Calculations on Zn5S3Se2 in R3m, rhombohedral with MACE-MPA-0 (machine-learned potential) yield a formation energy per atom of -0.76 eV/atom.

With PET-OMat-S (machine-learned potential), we obtain for YScN2 in Fd-3m, cubic a formation energy per atom of -1.83 eV/atom.

Calculations on SnSi5C6 in P3m1, trigonal with PET-OMAD-S+D3(BJ) (machine-learned potential) yield a formation energy per atom of -0.05 eV/atom.

Experiment gives CaC2 (I4/mmm) a formation enthalpy of -62.7 kJ/mol (298 K). Calculations on monoclinic calcium carbide-III with DFT-r2SCAN (remark: doubtful: it includes the strain energy of another functional's geometry) yield a formation energy per atom of -0.21 eV/atom.

Experiment gives SiC (β, F-43m) a formation enthalpy of -65.27 kJ/mol (298.15 K). Calculations on wurtzite silicon carbide (hexagonal wurtzite as starting point) with DFT (LDA) yield a formation energy per atom of -0.25 eV/atom.

Calculations on ZrTiGe2 in Pmmn, orthorhombic with MACE-MPA-0 (machine-learned potential) yield a formation energy per atom of -0.52 eV/atom.

With DFT-PBEsol, we obtain for Ba3TiSn2O9 in P-3m1, trigonal a formation energy per atom of -2.59 eV/atom.

With DFT-PBE, we obtain for Gd2Zn17 in R-3m a formation energy per atom of -0.24 eV/atom.

With revTPSS, we obtain for LaZn3Si2 in P6/mmm, hexagonal a formation energy per atom of -0.23 eV/atom.

With PBE+U, we obtain for HgMnF5 in P2_1/c, monoclinic a formation energy per atom of -2.29 eV/atom.

Calculations on CrNbO4 (chromium niobate) in Cmcm, orthorhombic with DFT-r2SCAN (remark: not the ground state) yield a formation energy per atom of -2.62 eV/atom.

With DFT-PBE, we obtain for Al5AsSb4 in Imm2, orthorhombic a formation energy per atom of -0.21 eV/atom.